{"compound": "transition state of the gas-phase protolysis Ni(acac)2 + N2H4 → Ni(NH2NH)(acac) + Hacac", "system": "singlet path, step 2 of 2; Hacac: acetylacetone (enol), acac: acetylacetonate", "method": "ωB97X-V", "remark": "spin-contaminated", "Ni-O internuclear distance for the bond broken in going from reactants to products [Å]": 3.68, "Ni-O MBO (bond broken on reaction)": 0.00, "H-N internuclear distance for the bond broken in going from reactants to products [Å]": 1.25, "H-N MBO (bond broken on reaction)": 0.52, "Ni-N bond distance (bond that forms during the reaction) [Å]": 1.85, "Mayer bond order of the Ni–N bond formed in the reaction": 1.34}
{"compound": "amorphous In-Ga-O with In:Ga = 1:2", "system": "H atom (neighbours Ga at 1.67 Å (which has 4 O), In at 2.04 Å (5 O); nearest O at 2.48 and 2.49 Å) at an O vacancy holding one H (charge 0; as H on metal; the missing O was bonded to 3 In and 1 Ga; nearest metals Ga at 1.8 Å, In at 2.2 Å, In at 2.4 Å, In at 2.8 Å and Ga at 3.0 Å)", "method": "r2SCAN", "remark": "not checked against measurements; a learned potential made the glass; this form is never the stable one in HSE06", "A_iso(¹H) [MHz]": 26.8, "principal value of A(¹H) with the smallest magnitude [MHz]": 24.6, "principal value of A(¹H) with the second-largest magnitude [MHz]": 25.1, "largest-magnitude principal value of the ¹H hyperfine tensor [MHz]": 30.8}